TaSi2 (P6222), interstitial Ni
functional: PBEsol on r²SCAN geometries
remark: not checked against measurements
Ni defect formation energy (reference: elemental bulk Ni): 1.10 eV

Ni_i in a-SiCN:H ([H] = 39 at.%), q = +3, EF = Eg/2 above the VBM, average of the lowest-energy sites of all cells
functional: r2SCAN
remark: not checked against measurements; the glass is a bond-switching model; charge or spin leaves the guest in some cells; the glass settled further in some cells
solution energy with respect to elemental bulk Ni: 7.23 eV
solution energy relative to an isolated Ni atom: 2.64 eV

H-containing amorphous SiOCN (11 at.% H, simulated as Si₄₀O₄₀N₁₈C₁₀H₁₄), one CH4 molecule, most favorable site in one cell, center to nearest glass atom 2.76 Å before insertion, shortest contact after insertion 2.24 Å for H–H
functional: rev-vdW-DF2 on r²SCAN+rVV10 geometries
remark: not checked against measurements; the glass is a bond-switching model
E_sol (vs. free gas, < 0 if bound): -0.39 eV

cubic ZrN (zirconium(III) nitride) (Fm-3m), V_Zr–C complex, C next to 1 N, host N displaced off the lattice sites, including the vacancy's formation, C taken from CH4 with release of H2, removed Zr referred to the pure element
functional: RPBE on rescaled r²SCAN geometries
remark: not checked against measurements
solution energy E_sol excluding zero-point energy: 6.77 eV
energy of solution corrected for zero-point vibrations using r2SCAN frequencies: 6.27 eV

Si₄O₅N₂ (amorphous), one Kr atom, energetically preferred site in one glass model, centered 2.63 Å from the nearest atom of the unperturbed network, closest approach Kr–O at 2.85 Å
functional: r²SCAN+rVV10
remark: not checked against measurements; a learned potential made the glass
E_sol (vs. free gas, < 0 if bound): 0.14 eV
E_sol(with ZPE) − E_sol(without ZPE): 0.02 eV

an extra Ru atom in amorphous HfAl2O5, charge -1, Fermi level at mid-gap, mean over cells' lowest sites
functional: PBEsol on r²SCAN geometries
remark: not checked against measurements; a learned potential made the glass; the glass settled further in some cells
solution energy with respect to elemental bulk Ru: 4.79 eV
solution energy relative to an isolated Ru atom: -2.97 eV

hydrogenated a-SiC containing 42 atom % H (Si₄₀C₄₄H₆₀ supercell), one H2O molecule, most favorable site in one cell, center to nearest glass atom 2.37 Å before insertion, shortest contact after insertion 1.56 Å for H–H
functional: rev-vdW-DF2 on r²SCAN+rVV10 geometries
remark: not checked against measurements; the glass is a bond-switching model
E_sol (vs. free gas, < 0 if bound): -0.43 eV

additional thallium atom in the amorphous InGaZnO₄ matrix, q = +1, EF = Eg/2 above the VBM, average of the lowest-energy sites of all cells
functional: HSE06 on r²SCAN geometries
remark: not checked against measurements; a learned potential made the glass; charge or spin leaves the guest in some cells; an electronic state is unsure
solution energy relative to an isolated Tl atom: -2.40 eV

cubic RuAl (ruthenium monoaluminide) (Pm-3m), Ru-site Mn (Mn_{Ru}), element-rich limits at μi = μi(pure element) or where a vacancy formation energy reaches zero, other compounds neglected
functional: optB86b-vdW on r²SCAN geometries
remark: not checked against measurements
defect formation energy of dissolved Mn, Ru-rich chemical potentials, bulk Mn reference: 0.41 eV
defect formation energy of dissolved Mn, Al-rich chemical potentials, bulk Mn reference: -0.85 eV

interstitial La atom in amorphous hydrogenated silicon nitride, a-SiN:H, containing 20 at.% H, q = +3, EF = Eg/2 above the VBM, average of the lowest-energy sites of all cells
functional: DD-PBE0 on r²SCAN geometries
remark: not checked against measurements; the glass is a bond-switching model; the guest binds to a flaw of the glass in some cells
solution energy relative to an isolated La atom: -4.83 eV

an extra Ru atom in amorphous Si2N2O, charge +1, Fermi level at mid-gap, mean over cells' lowest sites
functional: r2SCAN
remark: not checked against measurements; a learned potential made the glass; the guest binds to a flaw of the glass in some cells; the glass settled further in some cells
solution energy with respect to elemental bulk Ru: 3.57 eV
solution energy relative to an isolated Ru atom: -2.70 eV

an extra Ga atom in fluorosilicate glass (SiOF) with 7% F, charge +3, Fermi level at mid-gap, mean over cells' lowest sites
functional: HSE06 on r²SCAN geometries
remark: not checked against measurements; the glass is a bond-switching model
solution energy relative to an isolated Ga atom: 4.14 eV

amorphous SiO₂ (densified), one CH4 molecule, energetically preferred site in one glass model, centered 2.97 Å from the nearest atom of the unperturbed network, closest approach H–O at 2.52 Å
functional: r²SCAN+rVV10
remark: not checked against measurements; the glass is a bond-switching model
E_sol (vs. free gas, < 0 if bound): -0.22 eV
E_sol(with ZPE) − E_sol(without ZPE): 0.07 eV

Ni3Si (Pm-3m), O trapped at a vacancy of Ni, O next to 1 Si and 2 Ni, including the vacancy's formation, O taken from O2 gas, removed Ni referred to the pure element
functional: RPBE on rescaled r²SCAN geometries
remark: not checked against measurements
solution energy E_sol excluding zero-point energy: 1.34 eV
energy of solution corrected for zero-point vibrations using r2SCAN frequencies: 1.37 eV

tetragonal AlTiN₂ (I4₁/amd), Al-site Sn (Sn_{Al}), ordered phase of the alloy
functional: r2SCAN
remark: not checked against measurements
E_sol(Sn), μ_Sn = E_bulk(Sn), μ_Al = E_bulk(Al): 5.62 eV

cubic HfN (hafnium(III) nitride) (Fm-3m), Hf-site W (W_{Hf})
functional: optB86b-vdW on r²SCAN geometries
remark: not checked against measurements
E_sol(W), μ_W = E_bulk(W), μ_Hf = E_bulk(Hf): 3.55 eV

extra Na atom in OSG (SiCOH) with a CH3:Si ratio of 1:3, q = +1, EF = Eg/2 above the VBM, average of the lowest-energy sites of all cells
functional: r²SCAN+rVV10 on r²SCAN geometries
remark: not checked against measurements; the glass is a bond-switching model
solution energy with respect to elemental bulk Na: -1.57 eV
solution energy relative to an isolated Na atom: -2.70 eV

Na_i in a-SiCN:H ([H] = 21 at.%), q = +1, EF = Eg/2 above the VBM, average of the lowest-energy sites of all cells
functional: PBEsol on r²SCAN geometries
remark: not checked against measurements; the glass is a bond-switching model; the guest binds to a flaw of the glass in some cells; the glass settled further in some cells
solution energy with respect to elemental bulk Na: -0.64 eV
solution energy relative to an isolated Na atom: -1.79 eV

Pt (Fm-3m), Cl trapped at a vacancy, Cl next to 9 Pt, including the vacancy's formation, Cl taken from HCl with release of H2
functional: RPBE on rescaled r²SCAN geometries
remark: not checked against measurements; run without spin, though r2SCAN would give the crystal moments
solution energy E_sol excluding zero-point energy: 3.75 eV
energy of solution corrected for zero-point vibrations using r2SCAN frequencies: 3.74 eV

one Ru interstitial in carbon-doped oxide (SiCOH) with one in four bridges being CH₂, q = +3, EF = Eg/2 above the VBM, average of the lowest-energy sites of all cells
functional: HSE06 on r²SCAN geometries
remark: not checked against measurements; the glass is a bond-switching model; charge or spin leaves the guest in some cells; an electronic state is unsure
solution energy relative to an isolated Ru atom: 5.42 eV

an extra Al atom in amorphous Si4O5N2, charge +2, Fermi level at mid-gap, mean over cells' lowest sites
functional: HSE06 on r²SCAN geometries
remark: not checked against measurements; a learned potential made the glass; charge or spin leaves the guest in some cells
solution energy relative to an isolated Al atom: -1.26 eV

Al₂SiO₅ (amorphous), one triplet O2 molecule, energetically preferred site in one glass model, centered 2.38 Å from the nearest atom of the unperturbed network, closest approach O–Al at 2.54 Å
functional: r²SCAN+rVV10
remark: not checked against measurements; a learned potential made the glass; bonds of the glass change; the search can miss sites where the gas takes an electron or reacts; counted from a lower form of the glass
E_sol (vs. free gas, < 0 if bound): 0.27 eV
E_sol(with ZPE) − E_sol(without ZPE): 0.05 eV

tetragonal MoSi₂ (moly disilicide) (I4/mmm), Na at an interstitial site (Naᵢ)
functional: optB86b-vdW on r²SCAN geometries
remark: not checked against measurements; may not be converged with the cell's size; it pushes an atom of Si off its site
Na defect formation energy (reference: elemental bulk Na): 7.14 eV

amorphous Si₃₆O₇₅H₆ cell representing SiO₂ with one OH per six silicon atoms, one NH3 molecule, energetically preferred site in one glass model, centered 2.26 Å from the nearest atom of the unperturbed network, closest approach N–H at 1.55 Å
functional: PBE0-D3(BJ) on r²SCAN+rVV10 geometries
remark: not checked against measurements; the glass is a bond-switching model
E_sol (vs. free gas, < 0 if bound): -0.88 eV